Within HSE06-D3//r2SCAN+rVV10, the ZrCl4 adsorption complex on OH-covered amorphous Al2O3, with 7.2 OH groups/nm² (coverage 0.90 per nm², intact) (remark: not checked against measurements; one small patch, and a learned potential made the glass; the surface is metastable, as it has a lower form; a bond of the surface opens) is found to have an adsorption energy (negative if bound) of -2.76 eV.

Within rev-vdW-DF2, an ordered monolayer of the thiol C8H18S (R-SH → RS* + H*, R = octyl, H* on a surface anion) on (-111) face of bare monoclinic HfO2 (2.29 molecules per nm², 1 per cell) (remark: this kind of calculation missed its lab check; such changes were mostly too negative) is found to have a change in work function on coating (the step in the vacuum level, with no band bending) of -0.89 eV.

Si at the coincidence interface of Mo(110) with Ti-terminated TiN(111) (one solute atom per 0.98 nm², matched at 14:13 surface cells, rotated by 0.8°, TiN strained by 0.2% and -2.7%) was studied in GGA-PBEsol (remark: not checked against measurements; an idealized interface, with no sites tried inside the TiN), where its segregation energy from a substitutional site in bulk Mo (negative if bound) (most stable site) equals -0.40 eV.

Within LAK on r2SCAN geometries, an O atom (neighbours In at 2.09 Å (which has 4 O), In at 2.10 Å (5 O), In at 2.14 Å (5 O); 2.46 Å from the defect) at an O vacancy holding one H (charge +1; as H on metal; the missing O was bonded to 3 In; nearest metals In at 1.9 Å, In at 2.1 Å, In at 2.1 Å, Zn at 3.2 Å and Zn at 3.4 Å) in amorphous InGaZnO4 of low density (4.75 g/cm³) (remark: such values missed their lab check; a learned potential made the glass) is found to have a quadrupole coupling C_Q of ¹⁷O of 4.22 MHz and a field-gradient asymmetry η of 0.39.

gaseous WH2F4⁻ (doublet, anion of: tetrafluorodihydridotungsten) was studied in ωB97X-D3(BJ), where its Hirshfeld charge on the W atom equals 0.46 e, its Hirshfeld charge on each H atom equals -0.12 e, its least positive Hirshfeld charge on one F atom equals -0.31 e, its most positive Hirshfeld charge on one F atom equals -0.30 e, its Hirshfeld spin population on the W atom equals 0.83 and its Hirshfeld spin population on each H atom equals 0.01.

A Mo atom (in ClMoO2; bonded to 2 O and Cl, and to N of the surface) of the adsorbed product of the step N-H* + MoO2Cl2 → N-MoO2Cl* + HCl on Si(100)-2×1 surface saturated with H–Si–Si–NH2 dimers, all oriented the same way within a row (coverage 0.85 per nm²) was studied in r2SCAN+rVV10 (remark: the product may have lower forms), where its shortest bond length Mo-O equals 1.69 Å, its longest bond length Mo-O equals 1.70 Å, its bond length Mo-Cl equals 2.28 Å, its bond length Mo-N (to the surface) equals 1.91 Å and its height above the adsorbate-free surface's top heavy atom equals 1.0 Å.

Within DFT-LDA, monoclinic (P21/c) Hf0.5Zr0.5O2 with Sr on 3.12% of the cation sites and compensating vacancies on 1.56% of the O sites (clamped to the polar phase's (111) plane at +3% biaxial strain, in its own lowest orientation, one quasi-random Zr16Hf15SrO63 cell) (remark: not checked against measurements) is found to have a shortest edge of the pseudocubic cell of 4.941 Å, a middle edge of the pseudocubic cell of 5.104 Å and a longest edge of the pseudocubic cell of 5.310 Å.

Within rev-vdW-DF2, Mo(CH3C(CH2)(CH3)N)((CH3)3CN) adsorbed on Mo(111) is found to have a net Bader charge on the adsorbate of -1.64 e, a work function change on adsorption (one adsorbate per 1.55 nm²) of -0.61 eV and a highest harmonic wavenumber of the adsorbate of 3005 cm-1.

Within rev-vdW-DF2 on r2SCAN+rVV10 geometries, the reaction Zr-O + HCl → Zr-Cl + H-O of one molecule with one Zr-O bond in amorphous-phase ZrO2 (at one 1.94 Å bond picked for a low transition state and for a low product, with the attacked Zr bonded to 6 O, and the leaving O to 2 Zr at an angle of 150° to the bond) (remark: the same calculation in r2SCAN+rVV10 missed its lab check on reaction energies; a learned potential made the glass; other bonds change too; the search is unsure in glasses with a metal; the molecule falls apart with no barrier; includes a lasting rearrangement of the glass) is found to have a reaction energy (from the free gas and the empty glass, negative if favourable) of -0.59 eV.

the Ni(110)/w-AlN(0001)/Ni(110) capacitor in short circuit (8 cation planes thick, fcc Ni strained to fit the film, abrupt single-domain model, planes counted from the interface that the polarization points away from) was studied in r2SCAN+rVV10 (remark: not checked against measurements), where its out-of-plane polar cation-anion offset in cation plane 1 equals 0.56 Å, its out-of-plane polar cation-anion offset in cation plane 2 equals 0.57 Å, its out-of-plane polar cation-anion offset in cation plane 3 equals 0.58 Å, its out-of-plane polar cation-anion offset in cation plane 4 equals 0.58 Å, its out-of-plane polar cation-anion offset in cation plane 5 equals 0.58 Å and its out-of-plane polar cation-anion offset in cation plane 6 equals 0.58 Å.

An ordered monolayer of the thiol C11H24OS (R-SH → RS* + ½ H2, R = 11-hydroxyundecyl) on pristine (0001) facet of Ru (4.54 molecules per nm², 2 per cell) was studied in rev-vdW-DF2 (remark: this kind of calculation missed its lab check), where its monolayer thickness (from the uncoated surface's top atom to the molecules', not counting H) equals 13.8 Å.

Within r²SCAN, tungsten disilicide (I4/mmm) (C11b structure, under a constant hydrostatic pressure of 4 GPa, in shear on (110) along [1-11], other stresses relaxed, stress and strain counted from the hydrostatic state) is found to have a volume change (at 1.4% shear strain) of 0.0 %, a volume change (at 3.5% shear strain) of 0.1 %, a volume change (at 7% shear strain) of 0.3 %, a volume change (at 10.5% shear strain) of 0.7 %, a volume change (at 14% shear strain) of 1.2 % and a volume change (at 17.5% shear strain) of 1.8 %.

Within r2SCAN+rVV10 + transition-state theory with a kT/h prefactor, an interfacial Si dangling bond with two Si and one O neighbours at SiO2 on Si0.75Ge0.25(001) coherently strained to Si (0.7 Å into the Si0.75Ge0.25 from interface 2, total charge 0, reaction: Si• + HF → Si-F + H) (remark: one path at one site in one model; the released atom ends up bonded, not free; not checked against measurements) is found to have a log10 of the zero-point-corrected forward rate per second (at 125 °C) of 5.3, a log10 of the zero-point-corrected forward rate per second (at 400 °C) of 8.6, a log10 of the zero-point-corrected reverse rate per second (at 125 °C) of -7.7 and a log10 of the zero-point-corrected reverse rate per second (at 400 °C) of 1.0.

the gas-phase dissociation MoMe(CO)3 → MoMe(CO)2 + CO was studied in B2GP-PLYP-D3(BJ)//ωB97X-D3(BJ) (remark: not checked against measurements), where its bond dissociation energy at 0 K equals 1.73 eV.

polar orthorhombic (Pca21) Hf0.5Zr0.5O2 with Ba on 3.12% of the cation sites and compensating vacancies on 1.56% of the O sites ((001) film at +3% biaxial strain, one quasi-random Zr16Hf15BaO63 cell, single domain, axis 1 the long one and 3 along the polarization as counted from fluorite) was studied in GGA-PBEsol (remark: not checked against measurements), where its elastic constant C11 equals 55 GPa, its elastic constant C22 equals 280 GPa, its elastic constant C33 equals 289 GPa, its elastic constant C23 equals 72 GPa, its elastic constant C13 equals 5 GPa and its elastic constant C12 equals -22 GPa.

Within r2SCAN with HSE06 band edges, a N_i center in bixbyite yttrium oxide (in the growth that favours it most, with chemical potentials relative to the elements of -1.03 eV for N) (remark: a lower state may be missing; not checked against measurements) is found to have a formation energy with Fermi level in mid gap of 4.83 eV.